First-principles data

r2SCAN+rVV10 run on TiN(100) (clean surface), benzenethiol adsorbed, supercell area of 1.16 nm² finished: nearest-neighbor distance from the molecule's S to surface Ti = 2.71 Å, net charge of the adsorbed molecule by Bader charge analysis = -0.10 e